DD-r2SCAN gives Ti on Al's site next to interstitial H in wurtzite AlN [P63mc] (net spin 0 μB at charge +2 and 1 μB at charge +1, in a metastable form at charge +1) (remark: one charge is never the lowest (negative U); the pair isn't bound at some charges; such values missed their lab check) a lattice relaxation energy in charge state +2, starting from the relaxed structure of charge state +1 of 0.92 eV, a mean number of phonons emitted (Huang–Rhys factor) on relaxing in charge state +2 from the charge +1 geometry of 12, an effective phonon energy ħΩ in charge state +2, along the +2/+1 configuration coordinate of 71 meV, a lattice relaxation energy in charge state +1, starting from the relaxed structure of charge state +2 of 0.92 eV, a mean number of phonons emitted (Huang–Rhys factor) on relaxing in charge state +1 from the charge +2 geometry of 13 and an effective phonon energy ħΩ in charge state +1, along the +2/+1 configuration coordinate of 66 meV.

r2SCAN+rVV10 predicts that a (10-10)-cut slab of B4 (wurtzite, P63mc) AlN with 6 cationic layers and vacuum on both sides (3×2 cell, bare, doped with 1 In for Al per 92 Å² cell, dopants in the second cation layer) (remark: not checked against measurements) has a mean change on doping in the bond vectors of cation layer 1, counted from the face near the dopants of 0.05 Å, a mean change on doping in the bond vectors of cation layer 2, counted from the face near the dopants of 0.06 Å, a mean change on doping in the bond vectors of cation layer 3, counted from the face near the dopants of 0.02 Å, a mean change on doping in the bond vectors of cation layer 4, counted from the face near the dopants of 0.00 Å, a mean change on doping in the bond vectors of cation layer 5, counted from the face near the dopants of 0.00 Å and a mean change on doping in the bond vectors of cation layer 6, counted from the face near the dopants of 0.00 Å.

PBEsol on r2SCAN geometries gives a Ru_{Al} center in AlSc [Pm-3m] (rich limits set by the pure elements or spontaneous vacancies, ignoring other compounds) (remark: not checked against measurements) a defect formation energy of dissolved Ru, Sc-rich chemical potentials, bulk Ru reference of -1.47 eV and a defect formation energy of dissolved Ru, Al-rich chemical potentials, bulk Ru reference of -0.54 eV.

LAK with a full core hole on r2SCAN geometries gives an O atom (neighbours Ga at 1.83 Å (which has 4 O), Ga at 1.93 Å (5 O), In at 2.11 Å (5 O)) in amorphous In-Ga-O with In:Ga = 1:2 (defect-free, quenched sample 7, 1 eV broadening, energy scale calibrated to ZnO's measured peak) (remark: not checked against measurements; a learned potential made the glass) an O K-edge absorption cross section at the 1st of 4 peaks of 1.15 Mb, a peak absorption cross section at the oxygen K edge (2nd peak out of 4) of 0.74 Mb, an O K-edge NEXAFS cross section at the 3rd of 4 maxima of 0.77 Mb and an oxygen K-edge X-ray absorption cross section at peak 4 of 4 of 0.45 Mb.